First-principles data

r2SCAN+D3(BJ) predicts that HP1-silicon disulfide in P2_1/c, #14 (+1.2% [010]/[100] shear strain) has a hole mass (harmonic mean over directions) of 1.481 m_e, an energy relative to the unstrained cell of 0.114 meV/atom and a shear stress of 0.138 GPa.
LDA+U gives SrMoTeO6 in P312 a hole mass (harmonic mean over directions) of 1.547 m_e.
DFT-HSE06 gives Cs4CdSc2Cl12 in R-3m, #166 (+3.38% [11-20]/[1-100] shear strain) (remark: doubtful) a hole mass (harmonic mean over directions) of 1.890 m_e.
MVS gives Rb6OSe2 in P-3m1 (remark: doubtful) a hole mass (harmonic mean over directions) of 3.562 m_e.
TASK gives AlBN2 in R3m, #160 (remark: doubtful) a hole mass (harmonic mean over directions) of 0.620 m_e.
r2SCAN+D4 predicts that C4H12Si in Pnma, #62 has a hole mass (harmonic mean over directions) of 2.237 m_e.
DFT-r2SCAN predicts that Pb3ZrTiSnO9 in Cm (-1% biaxial strain in the (010) plane) has a hole mass (harmonic mean over directions) of 0.708 m_e, an energy relative to the unstrained cell of 2.134 meV/atom and a mean in-plane stress, positive in tension of -2.322 GPa.
MGGAC predicts that ordered Ca2AsBr0.5I0.5 in R-3m, #166 has a hole mass (harmonic mean over directions) of 0.756 m_e.
DFT-r2SCAN predicts that ScGa2Al4P7 in Imm2, #44 has a hole mass (harmonic mean over directions) of 0.489 m_e.
r2SCAN+D3(BJ) gives I2Br in C2, #5 (uniaxial strain ε = -1% along [100]) (remark: doubtful) a hole mass (harmonic mean over directions) of 0.964 m_e.
AM05 predicts that Hg2InAlCl4 in Cm (remark: doubtful: it relaxed to a cell whose proportions differ from the given one's by over 8%) has a hole mass (harmonic mean over directions) of 0.268 m_e.
r2SCAN+D3(BJ) predicts that N (nitrogen) in C2/m, #12 (pressure: 0.5 GPa) (remark: doubtful) has a hole mass (harmonic mean over directions) of 5.006 m_e.
r2SCAN+D3(BJ) gives C8H7BrS2 in P-1, #2 a hole mass (harmonic mean over directions) of 2.087 m_e.
DFT-PBEsol gives Pb6STe5 in C2/m (-2% biaxial strain in the (010) plane) (remark: doubtful: the gap is so narrow that the bands may be inverted) a hole mass (harmonic mean over directions) of 0.094 m_e.
WC predicts that CsBaHgBi in F-43m has a hole mass (harmonic mean over directions) of 0.327 m_e.
DFT-r2SCAN gives ordered Mg0.5Zn0.5Se in R3m, #160 (+1.6% isotropic strain within the (10-10) plane) a hole mass (harmonic mean over directions) of 0.415 m_e, an energy relative to the unstrained cell of 3.677 meV/atom and a mean in-plane stress, positive in tension of 1.489 GPa.
DFT-PBEsol gives ordered CuAl0.5Ga0.5Se2 in I-4, #82 a hole mass (harmonic mean over directions) of 0.209 m_e and a median energy of the optical transitions of 4.009 eV.
r2SCAN+rVV10 gives C18H8B2N4O4 in P-1, #2 (remark: doubtful) a hole mass (harmonic mean over directions) of 1.086 m_e.
TM predicts that stibnite antimony sulfide (+1.5% [001]/[010] shear strain) has a hole mass (harmonic mean over directions) of 0.797 m_e.
DFT-PBEsol predicts that In4Al3Sb4As3 in Imm2, #44 (same cell size and shape as Ga4Al3Sb4As3) has a hole mass (harmonic mean over directions) of 0.144 m_e.
DFT-r2SCAN gives KNaPH in P3m1, #156 (uniaxial strain ε = -1.5% along [11-20]) a hole mass (harmonic mean over directions) of 1.133 m_e, an energy relative to the unstrained cell of 0.714 meV/atom and a uniaxial stress, positive in tension of -0.653 GPa.
TM predicts that AuSb3O6 in P2/m, #10 (remark: doubtful: the gap is so narrow that the bands may be inverted) has a hole mass (harmonic mean over directions) of 1.500 m_e.
vdW-DF2 predicts that Y2SSe2 in R3m has a hole mass (harmonic mean over directions) of 1.111 m_e, a shear modulus (Hill average) of 13.83 GPa, a Young's modulus (Hill average) of 35.72 GPa, an elastic constant C11 of 82.52 GPa and an elastic constant C12 of 24.99 GPa.
DFT-PBEsol predicts that wurtzite zinc telluride has a hole mass (harmonic mean over directions) of 0.225 m_e, a shear modulus (Hill average) of 23.71 GPa, a Young's modulus (Hill average) of 61.52 GPa, an elastic constant C11 of 84.76 GPa and an elastic constant C12 of 37.87 GPa. Measurements on ZnTe (F-43m) find a shear modulus of 23.5 GPa. Measurements on ZnTe (phase not stated) find a hole mass of 0.6 m_e (directional geometric average mass). Measurements on ZnTe (zincblende, F-43m) find a Young's modulus of 64 GPa (isotropic polycrystal average).
DFT-PBEsol predicts that ordered Rb0.4Na0.6Br in C2/m, #12 has a hole mass (harmonic mean over directions) of 1.239 m_e.
DFT-r2SCAN gives Bi2GeO5 in Cmc2_1, #36 (+1% isotropic strain within the (100) plane) a hole mass (harmonic mean over directions) of 1.503 m_e, an energy relative to the unstrained cell of 0.713 meV/atom and a mean in-plane stress, positive in tension of 1.053 GPa.
rev-vdW-DF2 gives MoCl6 in P-31m, #162 (pressure: 2 GPa) (remark: doubtful) a hole mass (harmonic mean over directions) of 0.581 m_e.
DFT (LDA) gives K2CdSiTe4 in I-42m (remark: doubtful) a hole mass (harmonic mean over directions) of 0.981 m_e.
DFT-PBEsol predicts that rhombohedral perovskite lanthanum chromite (biaxially strained by +3% in the (10-10) plane, cell otherwise fixed) (remark: doubtful) has a hole mass (harmonic mean over directions) of 7.280 m_e.
DFT-PBEsol predicts that Nb2O5 (niobium(V) oxide) in C2/m, #12 (remark: doubtful: a label or description may not fit the structure that was computed) has a hole mass (harmonic mean over directions) of 1.169 m_e.
DFT (LDA) gives C8H6N2S6 in P2_1/c, #14 a hole mass (harmonic mean over directions) of 1.058 m_e.
r2SCAN+D3(BJ) gives C9H4ClN3S2 in P2_1/c, #14 a hole mass (harmonic mean over directions) of 2.951 m_e.